Computed values

| Formula | System | Theory | Remark | Result |
|---|---|---|---|---|
| amorphous Si$_3$N$_4$ (4.3 NH$_2$ and 4.3 NH per nm²) with MoF$_6$ chemisorbed at a surface N-H site as N-MoF$_5$* after loss of HF | reaction MoF5* + H2 → MoHF4* + HF, cell footprint 1.16 nm², gas pressure set to 10 Pa | transition-state theory on r2SCAN+rVV10 | not checked against measurements; its edge-sharing tetrahedra may be unusually reactive; one patch of a glass that a learned potential made; the precursor's own reaction is doubtful; the saddle may be that of another motion; the slab has a lower form | log10 of the net rate per site in s⁻¹, ignoring competing reactions (150 °C) -13.7; log10 of the net rate per site in s⁻¹, ignoring competing reactions (250 °C) -10.0; log10 of the net rate per site in s⁻¹, ignoring competing reactions (350 °C) -7.6; log10 of the net rate per site in s⁻¹, ignoring competing reactions (450 °C) -5.9 |
| clean (0001) surface of ruthenium | reaction Hf(NMe2)4 → C8H23HfN4* + H* (by C-H scission; Hf(NMe2)4 = tetrakis(dimethylamido)hafnium) at a full inhibitor layer of hexafluoroacetylacetone (enol) (bound by Hhfac → C5HO2F6* + ½ H2; 2.5 per nm²), less one molecule per cell,, cell footprint 1.57 nm², gas pressure set to 10 Pa | transition-state theory on r2SCAN+rVV10 | not checked against measurements; assumes that the H is carried off; with estimated vibrations | log10 of the net rate per site in s⁻¹, ignoring competing reactions (150 °C) 4.1; log10 of the net rate per site in s⁻¹, ignoring competing reactions (250 °C) 4.1; log10 of the net rate per site in s⁻¹, ignoring competing reactions (350 °C) 4.0 |
| amorphous HfO2 with 6.7 OH per nm² | reaction [C2H5O]* + HfI4 → I* + [C2H5O]HfI3 at a full inhibitor layer of ethanol (bound by EtOH + OH* → C2H5O* + H2O; 5.9 per nm²), less one molecule per cell,, 1.19 nm² cell, gas at 10 Pa | transition-state theory on rev-vdW-DF2//r2SCAN+rVV10 | not checked against measurements; a lower path may exist; from a constrained structure, not a true saddle; in the adsorbed product the ligand only bridges to the surface; one patch of a glass that a learned potential made; the top may be a constrained point on the way into the layer; with estimated vibrations | log10 of the net rate per site in s⁻¹, ignoring competing reactions (150 °C) -3.6; log10 of the net rate per site in s⁻¹, ignoring competing reactions (250 °C) -3.3; log10 of the net rate per site in s⁻¹, ignoring competing reactions (350 °C) -3.1 |
| clean (110) surface of tungsten | reaction MoCl5 → MoCl4* + Cl* at a full inhibitor layer of 1,2,4-triazole (bound by triazole → C2H3N3*; 2.7 per nm²), cell footprint 1.48 nm², gas pressure set to 10 Pa | transition-state theory on optB88-vdW//r2SCAN+rVV10 | not checked against measurements; an unconfirmed saddle; the inhibitors move aside, over an unknown barrier; with estimated vibrations | log10 of the net rate per site in s⁻¹, ignoring competing reactions (250 °C) 4.1; log10 of the net rate per site in s⁻¹, ignoring competing reactions (400 °C) 4.1; log10 of the net rate per site in s⁻¹, ignoring competing reactions (550 °C) 4.0 |
| amorphous TiO$_2$ with 4.1 OH per 100 Å² of surface | reaction Ru(EtCp)(NC4H4) → RuC11H13N(H)* (in which the surface's O-H bond parts, with what it took from the surface in brackets; Ru(EtCp)(NC4H4) = (ethylcyclopentadienyl)(pyrrolyl)ruthenium), cell footprint 1.46 nm², gas pressure set to 10 Pa | transition-state theory on optB88-vdW//r2SCAN+rVV10 | r2SCAN+rVV10 missed its lab check on sticking probabilities; no saddle was found; one patch of a glass that a learned potential made; the product can fall back, so it assumes a further step that takes 1 s | log10 of the net rate per site in s⁻¹, ignoring competing reactions (150 °C) 1.5; log10 of the net rate per site in s⁻¹, ignoring competing reactions (250 °C) 1.2; log10 of the net rate per site in s⁻¹, ignoring competing reactions (350 °C) 0.1; log10 of the net rate per site in s⁻¹, ignoring competing reactions (450 °C) -1.9 |
| bare TiN(100) surface | reaction Hf(MeCp)2Me(OMe) → Hf(MeCp)2Me* + OMe* (Hf(MeCp)2Me(OMe) = methoxo(methyl)bis(methylcyclopentadienyl)hafnium), cell footprint 1.16 nm², gas pressure set to 10 Pa | transition-state theory on rev-vdW-DF2//r2SCAN+rVV10 | this method missed its lab check on sticking probabilities; the product can fall back, so it assumes a further step that takes 1 s; with estimated vibrations | log10 of the net rate per site in s⁻¹, ignoring competing reactions (150 °C) -6.8; log10 of the net rate per site in s⁻¹, ignoring competing reactions (250 °C) -8.8; log10 of the net rate per site in s⁻¹, ignoring competing reactions (350 °C) -10.1; log10 of the net rate per site in s⁻¹, ignoring competing reactions (450 °C) -11.0 |
| clean (111) surface of copper | reaction [C5H4N]* + HfCl4 → Cl* + [C5H4N]HfCl3* at a full inhibitor layer of pyridine (bound by pyridine → C5H4N* + ½ H2; 4.7 per nm²), less one molecule per cell,, cell footprint 1.48 nm², gas pressure set to 10 Pa | transition-state theory on r2SCAN+rVV10 | not checked against measurements; from a constrained structure, not a true saddle; the product can fall back, so it assumes a further step that takes 1 s; with estimated vibrations | log10 of the net rate per site in s⁻¹, ignoring competing reactions (150 °C) -11.1; log10 of the net rate per site in s⁻¹, ignoring competing reactions (250 °C) -11.3; log10 of the net rate per site in s⁻¹, ignoring competing reactions (350 °C) -11.4 |
| amorphous WO3 with 4.1 OH per nm² (a model of tungsten's native oxide) | reaction Hf(NO3)4 → Hf(NO3)3* + NO3*, 1.46 nm² cell, gas at 10 Pa | transition-state theory on optB88-vdW//r2SCAN+rVV10 | r2SCAN+rVV10 missed its lab check on sticking probabilities; one patch of a glass that a learned potential made; the product can fall back, so it assumes a further step that takes 1 s; the saddle covers only part of the step; with estimated vibrations | log10 of the net rate per site in s⁻¹, ignoring competing reactions (150 °C) -1.0; log10 of the net rate per site in s⁻¹, ignoring competing reactions (250 °C) -2.4; log10 of the net rate per site in s⁻¹, ignoring competing reactions (350 °C) -4.3; log10 of the net rate per site in s⁻¹, ignoring competing reactions (450 °C) -5.7 |